Computed values

formula; space group; method; ΔEf [eV per atom]
ZnNi9O10; P-1, #2; r2SCAN+U+rVV10; -1.27
Th8MgC5; C2/m, #12; r²SCAN; -0.32